DFT results

Compound  Space group  System  Method  Remark  Result
Cl-substituted O site in an a-SiO2 stack with Mo(110) electrodes on both sides and 1.8 more O per square nanometre  -  interface 1, a-SiO2 side, 8.7 Å from the electrode's surface plane, site bonded to 2 Si, 8.9×10¹³ /cm²  r²SCAN  one site in one model; the defect moves or rebonds away from this site; another charge is nearly as low  q at EF of the electrode 0.00 e; number of electrons transferred from the defect to the electrode (Bader) -0.03; Bader charge of the Cl atom -0.78 e; nearest-neighbor distance of the Cl atom, to Si 2.02 Å
the reaction CH2NH2* → CHNH2* + H* on Si-terminated C49-TiSi2(021) (axes a < c < b)  -  -  harmonic transition-state theory on RPBE//rev-vdW-DF2  -  decadic logarithm of the forward rate coefficient in s⁻¹ at 200 °C -1.0; decadic logarithm of the forward rate coefficient in s⁻¹ at 300 °C 1.5; decadic logarithm of the forward rate coefficient in s⁻¹ at 400 °C 3.2; log10 kb (s⁻¹ per site, unit coverages) at 300 °C 5.6
a single Mo adatom on Cu(100) with Co in a quarter of its top layer  -  -  transition-state theory on PBEsol  not checked against measurements; a lower route may have been missed; functionals disagree on its spin; the added element's arrangement is assumed; the prefactor is assumed, and may be tenfold off  exchange frequency per pathway with a surface atom at 25 °C 22000 s⁻¹; exchange frequency per pathway with a surface atom at 100 °C 1.1e+06 s⁻¹; exchange frequency per pathway with a surface atom at 250 °C 9.5e+07 s⁻¹; exchange frequency per pathway with a surface atom at 400 °C 1.1e+09 s⁻¹
the gas-phase dissociative ionization e⁻ + FeI3 → FeI2⁺ + I + 2 e⁻  -  -  B2GP-PLYP-D3(BJ)//ωB97X-D3(BJ)  not checked against measurements; includes a large, rough spin-orbit shift; a ground state's spin is unsure  thermodynamic threshold (T = 0 K) 10.38 eV
elementary step cyclo[CH2CH2CH2CH2CH2]* → cyclo[CH2CH2CH2CH2CH]* + H* over Si-terminated IrSi(011) (lattice parameters b < a < c)  -  -  harmonic transition-state theory on RPBE//rev-vdW-DF2  -  log10 kb (s⁻¹ per site, unit coverages) at 300 °C 2.0; reactive sticking coefficient at 300 °C (log10) -15.6
fluorinated wurtzite ZnO (10-10) surface with an F coverage of 11.9 nm⁻²  -  top Zn atom (originally bonded to 4 F and 1 O) carrying 2 NH3, periodic surface cell, 1.34 nm² in area  r²SCAN+rVV10  the surface is metastable, as it has a lower form  Bader charge of the Zn atom 1.29 e; Q_Bader(ligands, total) 0.34 e; Zn atom outward displacement 1.54 Å; shortest surface bond of the Zn atom 1.94 Å; CN of Zn to the surface (remaining bonds, excluding ligands) 2
amorphous In-Ga-Zn oxide (In:Ga:Zn = 3:1:1)  -  O atom (bonded to 4 In at 2.18 to 2.32 Å), defect-free, quenched sample 2  r²SCAN with semicore states  such values missed their lab check; a learned potential made the glass  ¹⁷O quadrupolar coupling constant C_Q -1.81 MHz
nickel monoaluminide  Pm-3m, no. 221  Sn incorporated on the Al sublattice (Sn(Al))  r²SCAN  not checked against measurements  formation energy relative to the most stable Sn site in the extreme Ni-rich limit, where a native defect has zero formation energy 0.00 eV; formation energy relative to the most stable Sn site in the extreme Al-rich limit, where a native defect has zero formation energy 0.00 eV; ΔEf relative to the most stable Sn site (midpoint chemical potentials) 0.00 eV
Cu_2 on TiN(111) whose next N layer is fully replaced by O  -  without surface reaction  RPBE  the same calculation in r2SCAN+rVV10 missed its lab check; an idealized termination  energy of the heaped or upright form less the flat-lying form -0.13 eV
Ta on the Cu site at the (101)[010] symmetric tilt grain boundary in θ-CuAl2  -  on an Cu site in the boundary plane, one solute per 0.92 nm²  r²SCAN  not checked against measurements; a lower structure of the clean boundary exists  solute binding energy relative to a substitutional site in bulk CuAl2, negative if bound -0.41 eV
reaction NbH3Cp2* + H* → NbH3(Cp)* + CpH* on Si-terminated NbSi2(10-12)  -  -  rev-vdW-DF2  this method missed its lab check; the saddle is only one stage's, and another may be higher; the barrier may be far too high, as the path may not begin at the reactant's lowest pose; DFT didn't follow the whole path  barrier height from the separately adsorbed reactants 1.41 eV
zirconium trialuminide  I4/mmm, no. 139  Zr lattice sites left vacant at random, Strukturbericht D023, 2.9 defects/100 lattice sites = 12% of Zr sites  GGA-PBEsol  -  minimum interatomic distance r_min for Zr-Zr pairs 3.91 Å; smallest separation between any zirconium atom and its nearest aluminum neighbour 2.77 Å; minimum interatomic distance r_min for Al-Al pairs 2.69 Å